Computed values

r²SCAN molecular dynamics gives the recoil ejection of SiH3 from the surface of hydrogen-terminated silicon (100)-(2×1) with singly capped dimer atoms, modified by adding 5.1 × 10¹⁴ cm⁻² of HCl (1.18 nm² cell, 0 K, one simulation of a 4.047 eV kick along the outward normal to the whole SiH3 unit, which is anchored by 1 Si-Si bond and whose Si sits 2.39 Å below the top atom) a restoring force on SiH3 at 10.43 fs of 2.16 eV/Å, a restoring force on SiH3 at 23.01 fs of 2.18 eV/Å, a restoring force on SiH3 at 38.41 fs of 1.75 eV/Å, a restoring force on SiH3 at 62.61 fs of 0.93 eV/Å, a restoring force on SiH3 at 97.7 fs of 0.29 eV/Å and a restoring force on SiH3 at 147.89 fs of -0.04 eV/Å.